Calculated properties

r²SCAN predicts that the In-Pb-Bi compound InPb₂Bi in #123 has a formation energy of 0.0 eV/atom.

HSE06 predicts that SrCd₂SbAs in #11 has a theoretical band gap of 0.7 eV.

HSE06 predicts that Li2HgZnSb2 in P-4m2 has a theoretical least direct gap of 0.27 eV and a density of 6.50 g/cm³.

r²SCAN predicts that the sodium lithium niobium oxide Na₅Li₃Nb₈O₂₄ in #148 has a density of 4.30 g/cm³, an energy above competing phases of 16 meV/atom and a cohesive energy of 5.99 eV/atom.

r²SCAN gives Sc₂PH₂ in #164 a formation energy of -1.1 eV/atom.

r²SCAN predicts that the barium lead sulfide Ba₃PbS₄ in #139 has a net magnetic moment of 0.0 μB/atom.

r²SCAN gives the Hg-In compound HgIn₃ in #221 a density of 8.84 g/cm³, a cohesive energy of 1.90 eV/atom and a states at Fermi level of 0.41 per eV per atom.

r²SCAN predicts that LiCa₂SiN₃ in #12 has a density of 2.98 g/cm³, an energy above competing phases of 28 meV/atom and a cohesive energy of 4.76 eV/atom.

r²SCAN gives the cesium potassium antimonide Cs₂KSb in #216 a net magnetic moment of 0.0 μB/atom.

r²SCAN+rVV10 predicts that the calcium beryllium silicide CaBe₂Si₂ in #12 (spin polarisation off) has a density of 2.54 g/cm³, a cohesive energy of 4.20 eV/atom and a states at Fermi level of 0.108 per eV per atom.

r²SCAN+rVV10 gives the Na-Li-Ag-Bi compound NaLiAgBi in #55 a density of 4.79 g/cm³, an energy above competing phases of 210 meV/atom, a cohesive energy of 2.30 eV/atom and a states at Fermi level of 0.03 per eV per atom.

r²SCAN, of the electrons alone gives NbOF3 in Cmcm a birefringence of 0.356 and a refractive index of 1.849.